Computed values

r2SCAN+SOC gives tellurium-site bismuth (site 2 of 2) in monoclinic In3Y2LaTe6 (space group C2/m) (1/18 substitution) a calculated occupied-unoccupied gap of 0.000 eV.
r²SCAN predicts that arsenic-site germanium (site 3 of 5) in orthorhombic Ga2In4PAs5 (space group Pmm2) (1/10 substitution) has a calculated occupied-unoccupied gap of 0.000 eV.
HSE gives Ga substituting for Mn in La3MnAlS7 (space group P63) (1 in 4) (remark: not the ground state) a calculated occupied-unoccupied gap of 0.305 eV, a net spin magnetic moment per cell of 14 μB and a maximum local spin moment of 4.273 μB.
WC+U gives neutral hydrogen at an interstitial site in α-Mn2O3 (space group Ia-3) (periodic cell with 40 atoms) a calculated occupied-unoccupied gap of 0.000 eV.
HSE predicts that a neutral arsenic-site vacancy (site 4 of 4) in triclinic Ga6InAs4Sb3 (space group P1) (periodic cell with 28 atoms) has a calculated occupied-unoccupied gap of 0.000 eV.
DD-RSH-CAM gives S substituting for Br in Cs3Cl2Br (space group P-3m1) (1 in 4) a calculated occupied-unoccupied gap of 4.164 eV, a net spin magnetic moment per cell of 1 μB and a maximum local spin moment of 0.526 μB.
DD-RSH-CAM predicts that silicon-site rhodium in zircon-type ZrSiO4 (1/6 substitution) has a calculated occupied-unoccupied gap of 4.539 eV, a net spin magnetic moment per cell of 1 μB and a maximum local spin moment of 0.555 μB.
rMS-RPBEl predicts that nitrogen-site phosphorus in rhombohedral AgNCO (space group R-3) (1/6 substitution) has a calculated occupied-unoccupied gap of 1.141 eV.
N12-SX gives monoclinic CaAs2 (space group P21/m) a calculated occupied-unoccupied gap of 0.035 eV.
HSE predicts that oxygen-site phosphorus (site 3 of 6) in rhombohedral In2Cd3O6 (space group R3m) (doped with 16.7% phosphorus) has a calculated occupied-unoccupied gap of 0.000 eV.
HSE predicts that arsenic-site germanium (site 2 of 3) in monoclinic Al5InN3As3 (space group Cm) (1/9 substitution) has a calculated occupied-unoccupied gap of 0.000 eV.
r²SCAN gives a neutral As vacancy (site 3 of 4) in Ga7AlP4As4 (space group R3m) (48-atom cell) a calculated occupied-unoccupied gap of 0.000 eV.